Simulation summary

Formula & Space group & Theory & Atomic volume [Å^3/atom] \\
\hline
CoPt2NiAl4 & Pm & PBE & 14 \\